ωB97X-D3(BJ) gives gaseous MoCl5(py)⁺ (singlet, cation of: pentachloro(pyridine)molybdenum) a zero point energy (ZPE) of 2.728 eV.
ωB97X-D3(BJ) predicts that gaseous WOCl4(thf)⁺ (doublet, cation of: tetrachlorooxo(tetrahydrofuran)tungsten) has a zero point energy (ZPE) of 3.528 eV.
ωB97X-D3(BJ) predicts that gaseous SMe⁺ (singlet, rearranged, cation of: methanethiyl radical) has a zero point energy (ZPE) of 0.968 eV, a harmonic wavenumber of the lowest-frequency vibration of 850 cm-1 and a highest harmonic frequency of 3270 cm-1.
ωB97X-D3(BJ) gives gaseous NbHEt4 (name: tetraethylhydridoniobium) a zero point energy (ZPE) of 7.263 eV.